Simulation summary

Calculations on trigonal B$_3$AlN$_2$As$_2$ in P3m1 (lattice fixed to that of B$_3$AlN$_2$P$_2$) with DFT (r2SCAN) yield a mean distance to the nearest neighbour of 1.721 Å and a mean distance from the As site to its first shell of neighbours of 1.951 Å.